First-principles data

free-standing monolayer 1H-MoS2 with two neighbouring S vacancies in the upper face, sheet supercell, N_atoms = 79; HSE06+rVV10 on r2SCAN+rVV10 geometries; highest filled level relative to the vacuum (upper face): -6.29 eV; lowest empty level relative to the vacuum (upper face): -4.82 eV
isolated Y atom on a suspended pristine InSe monolayer, relaxed adsorbed position, 64 atoms per periodic cell of the sheet; r2SCAN+rVV10; highest filled level relative to the vacuum (on the atom's side): -4.57 eV; lowest empty level relative to the vacuum (on the atom's side): -4.04 eV
one Ca atom on free-standing monolayer h-BN with a divacancy, where it lands, in a periodic sheet of 70 atoms; HSE06+rVV10 on r2SCAN+rVV10 geometries; highest filled level relative to the vacuum (on the atom's side): -5.09 eV; lowest empty level relative to the vacuum (on the atom's side): -1.74 eV
one iron atom on an unsupported 1H-MoS2 monolayer with two neighbouring sulfur vacancies on the upper side, adsorption from the upper side, 79 sheet atoms per supercell; HSE06+rVV10 on r2SCAN+rVV10 geometries; highest filled level relative to the vacuum (on the atom's side): -5.55 eV; lowest empty level relative to the vacuum (on the atom's side): -4.63 eV
Ru single atom on defective free-standing 1H-MoSe2 monolayer with a four-atom vacancy (1 Mo + 3 neighbouring Se) cut from the upper side, adsorption from the upper side, 77 sheet atoms per supercell; r2SCAN+rVV10; highest filled level relative to the vacuum (on the atom's side): -5.22 eV; lowest empty level relative to the vacuum (on the atom's side): -4.78 eV
single In atom on free-standing monolayer 1H-MoS2 with one S of the top layer substituted by O, adsorption from the upper side, 81 sheet atoms per supercell; HSE06+rVV10 on r2SCAN+rVV10 geometries (remark: the spin state depends on the k-mesh); highest filled level relative to the vacuum (on the atom's side): -4.30 eV; lowest empty level relative to the vacuum (on the atom's side): -3.99 eV
one Co atom on a free-standing GaS monolayer missing one S atom from its upper face, adsorption from the upper side, 63 sheet atoms per supercell; HSE06+rVV10 on r2SCAN+rVV10 geometries; highest filled level relative to the vacuum (on the atom's side): -6.25 eV; lowest empty level relative to the vacuum (on the atom's side): -3.79 eV
one K atom on unsupported monolayer h-BN with a four-atom pore (one N and its three neighbours missing), relaxed adsorbed position, 68 atoms per periodic cell of the sheet; HSE06+rVV10 on r2SCAN+rVV10 geometries; highest filled level relative to the vacuum (on the atom's side): -5.97 eV; lowest empty level relative to the vacuum (on the atom's side): -4.38 eV
Ir adatom on freestanding h-BN (monolayer) with a four-atom pore, made by removing one N and its three neighbours, with each of the 6 rim atoms capped by a single H, relaxed adsorbed position, 74 atoms per periodic cell of the sheet; r2SCAN+rVV10; highest filled level relative to the vacuum (on the atom's side): -5.02 eV; lowest empty level relative to the vacuum (on the atom's side): -3.71 eV
one Ag atom on free-standing pristine monolayer 1T-HfSe2, where it lands, in a periodic sheet of 48 atoms; r2SCAN+rVV10 (remark: the spin state depends on the k-mesh); highest filled level relative to the vacuum (on the atom's side): -4.67 eV; lowest empty level relative to the vacuum (on the atom's side): -4.59 eV
one Sn atom on unsupported monolayer h-BN with a four-atom pore (one B and its three neighbours missing), relaxed adsorbed position, 68 atoms per periodic cell of the sheet; r2SCAN+rVV10; highest filled level relative to the vacuum (on the atom's side): -3.86 eV; lowest empty level relative to the vacuum (on the atom's side): -2.78 eV
isolated Co atom on a suspended pristine GaSe monolayer, relaxed adsorbed position, 64 atoms per periodic cell of the sheet; r2SCAN+rVV10; highest filled level relative to the vacuum (on the atom's side): -5.17 eV; lowest empty level relative to the vacuum (on the atom's side): -3.87 eV
isolated Ti atom on a suspended pristine InSe monolayer, relaxed adsorbed position, 64 atoms per periodic cell of the sheet; r2SCAN+rVV10 (remark: the spin state depends on the k-mesh); highest filled level relative to the vacuum (on the atom's side): -3.98 eV; lowest empty level relative to the vacuum (on the atom's side): -3.91 eV
one titanium atom on an unsupported 1H-phase WSe2 monolayer with one selenium vacancy on the upper side, adsorption from the upper side, 80 sheet atoms per supercell; r2SCAN+rVV10; highest filled level relative to the vacuum (on the atom's side): -4.98 eV; lowest empty level relative to the vacuum (on the atom's side): -3.53 eV
isolated Ta atom on a suspended pristine GaS monolayer, relaxed adsorbed position, 64 atoms per periodic cell of the sheet; HSE06+rVV10 on r2SCAN+rVV10 geometries; highest filled level relative to the vacuum (on the atom's side): -5.40 eV; lowest empty level relative to the vacuum (on the atom's side): -3.81 eV
one sodium atom on a suspended hexagonal BN single layer with one boron monovacancy, relaxed adsorbed position, 71 atoms per periodic cell of the sheet; r2SCAN+rVV10; highest filled level relative to the vacuum (on the atom's side): -5.28 eV; lowest empty level relative to the vacuum (on the atom's side): -3.41 eV
one Pb atom on a free-standing 1H-MoS2 sheet with an isolated Mo vacancy, relaxed adsorbed position, 80 atoms per periodic cell of the sheet; HSE06+rVV10 on r2SCAN+rVV10 geometries; highest filled level relative to the vacuum (on the atom's side): -5.60 eV; lowest empty level relative to the vacuum (on the atom's side): -4.78 eV
one Pt atom on free-standing monolayer h-BN with a six-atom hole (one ring) whose 6 rim atoms each carry one H, relaxed adsorbed position, 72 atoms per periodic cell of the sheet; HSE06+rVV10 on r2SCAN+rVV10 geometries; highest filled level relative to the vacuum (on the atom's side): -5.84 eV; lowest empty level relative to the vacuum (on the atom's side): -2.95 eV
one Ag atom on free-standing monolayer 1H-MoS2 with two S vacancies, one in each face and as close as they can be, where it lands, in a periodic sheet of 79 atoms; HSE06+rVV10 on r2SCAN+rVV10 geometries; highest filled level relative to the vacuum (on the atom's side): -5.47 eV; lowest empty level relative to the vacuum (on the atom's side): -4.33 eV
one iridium atom on an unsupported 1H-phase MoTe2 monolayer with one tellurium vacancy on the upper side, adsorption from the upper side, 62 sheet atoms per supercell; r2SCAN+rVV10; highest filled level relative to the vacuum (on the atom's side): -4.85 eV; lowest empty level relative to the vacuum (on the atom's side): -4.32 eV
one tantalum atom on a suspended hexagonal BN single layer with one nitrogen monovacancy, adsorption from the upper side, 71 sheet atoms per supercell; r2SCAN+rVV10; highest filled level relative to the vacuum (on the atom's side): -4.31 eV; lowest empty level relative to the vacuum (on the atom's side): -2.87 eV
h-BN monolayer, free-standing, with a 21.8° tilt grain boundary of 5- and 7-membered rings with like-atom N-N bonds, and one Mn atom, adsorption from the upper side, 96 sheet atoms per supercell; HSE06+rVV10 on r2SCAN+rVV10 geometries (remark: the cell has a second, opposite boundary); highest filled level relative to the vacuum (on the atom's side): -4.59 eV; lowest empty level relative to the vacuum (on the atom's side): -1.89 eV
one copper atom on an unsupported 1T-phase HfSe2 monolayer with one selenium vacancy on the upper side, adsorption from the upper side, 47 sheet atoms per supercell; r2SCAN+rVV10 (remark: the spin state depends on the k-mesh); highest filled level relative to the vacuum (on the atom's side): -4.95 eV; lowest empty level relative to the vacuum (on the atom's side): -4.83 eV
single W adatom on free-standing pristine monolayer 1H-WSe2 under 2% biaxial tensile strain, relaxed adsorbed position, 81 atoms per periodic cell of the sheet; r2SCAN+rVV10; highest filled level relative to the vacuum (on the atom's side): -4.61 eV; lowest empty level relative to the vacuum (on the atom's side): -4.11 eV
one platinum atom on an unsupported 1T-phase SnS2 monolayer with one sulfur vacancy on the upper side, adsorption from the upper side, 47 sheet atoms per supercell; r2SCAN+rVV10; highest filled level relative to the vacuum (on the atom's side): -7.03 eV; lowest empty level relative to the vacuum (on the atom's side): -4.94 eV
single Ga atom on freestanding pristine monolayer 1H-WS2, relaxed adsorbed position, 81 atoms per periodic cell of the sheet; HSE06+rVV10 on r2SCAN+rVV10 geometries (remark: the spin state depends on the k-mesh); highest filled level relative to the vacuum (on the atom's side): -3.75 eV; lowest empty level relative to the vacuum (on the atom's side): -3.50 eV
single Hf atom on freestanding pristine monolayer 1H-WS2, relaxed adsorbed position, 81 atoms per periodic cell of the sheet; HSE06+rVV10 on r2SCAN+rVV10 geometries; highest filled level relative to the vacuum (on the atom's side): -4.22 eV; lowest empty level relative to the vacuum (on the atom's side): -3.63 eV
single Li atom on freestanding pristine monolayer 1T-HfS2, relaxed adsorbed position, 48 atoms per periodic cell of the sheet; HSE06+rVV10 on r2SCAN+rVV10 geometries (remark: the spin state depends on the k-mesh); highest filled level relative to the vacuum (on the atom's side): -4.73 eV; lowest empty level relative to the vacuum (on the atom's side): -4.48 eV
one Fe atom on free-standing pristine monolayer 1H-WS2, where it lands, in a periodic sheet of 81 atoms; HSE06+rVV10 on r2SCAN+rVV10 geometries; highest filled level relative to the vacuum (on the atom's side): -4.94 eV; lowest empty level relative to the vacuum (on the atom's side): -3.61 eV
one Pt adatom on free-standing monolayer 1H-MoS2 with a 21.8° pentagon-heptagon tilt boundary containing Mo-Mo bonds, relaxed adsorbed position, 120 atoms per periodic cell of the sheet; HSE06+rVV10 on r2SCAN+rVV10 geometries (remark: the cell has a second, opposite boundary); highest filled level relative to the vacuum (on the atom's side): -5.69 eV; lowest empty level relative to the vacuum (on the atom's side): -5.12 eV
one Fe atom on a free-standing GaSe monolayer missing one Se atom from its upper face, adsorption from the upper side, 63 sheet atoms per supercell; r2SCAN+rVV10; highest filled level relative to the vacuum (on the atom's side): -5.10 eV; lowest empty level relative to the vacuum (on the atom's side): -3.86 eV
single W atom on free-standing monolayer 1H-WS2 with one S of the top layer substituted by O, adsorption from the upper side, 81 sheet atoms per supercell; r2SCAN+rVV10; highest filled level relative to the vacuum (on the atom's side): -4.61 eV; lowest empty level relative to the vacuum (on the atom's side): -4.21 eV